Computed values

| Crystal | Space group | Method | Result |
|---|---|---|---|
| Zr₃Nb₆Ge₂C₇ | R-3m, no. 166 | DFT-r2SCAN | formation energy per atom -0.75 eV/atom |
| Bi2Br3Cl3 | P-3 | r²SCAN+rVV10 | formation energy per atom -0.99 eV/atom |
| CrSCl (chromium sulfide chloride) | I4₁md, no. 109 | r²SCAN+rVV10 | hole effective mass in the heaviest direction 9.92 mₑ; energy separation between the highest and second-highest valence bands at the VBM k-point 0.12 eV; minimum interband spacing to the next-higher band over near-edge electron states 0.00 eV; smallest separation ΔE_min to the next band for near-edge hole states 0.00 eV |
| Cs₂HfF₆ (cesium hexafluorohafnate) | Amm2, no. 38 | r²SCAN, of the electrons alone, at long wavelengths | index of refraction 1.514; optical anisotropy Δn 0.019 |
| Zn₄TeBr₆ | F-43m, no. 216 | DFT-r2SCAN | formation energy per atom -0.95 eV/atom |
| cubic perovskite BaNbO3 | Pm-3m | DFT-HSE06 | theoretical density 6.80 g/cc |
| NaHfSe₂ | R-3m, no. 166 | r²SCAN+rVV10, for the best-conducting or the mean polarisation | photon energy for an interband contribution of 1 to the imaginary permittivity (light polarized along the best-conducting direction or polarization-averaged) 2.34 eV; Epl of the lowest plasmon mode (best-conducting or average polarization) 1.73 eV |
| AuTeI | P2₁/c, no. 14 | optB86b-vdW | theoretical density 7.46 g/cc; decomposition energy (negative if stable) 42 meV per atom |